crystal & space group & method & VB1–VB2 splitting [eV] \\
\hline
Ga2Si2O7 & C2/m & r²SCAN & 0.00 \\
RbPbP & P3m1 & r2SCAN+rVV10 & 0.53 \\
lithium tetrafluoroaluminate & C2/c & r²SCAN & 0.17 \\
Pb2FrF5 & I4/mmm & r2SCAN+rVV10 & 0.03 \\
Li3PmHo2Te6 & C2/m & r2SCAN+rVV10 & 0.00 \\
SbPoCl & P63mc & r2SCAN+rVV10 & 0.99 \\
Au3CuTe2 & R-3m & r2SCAN+rVV10 & 0.00 \\
CaMg5Se6 & C2/m & r²SCAN & 0.00 \\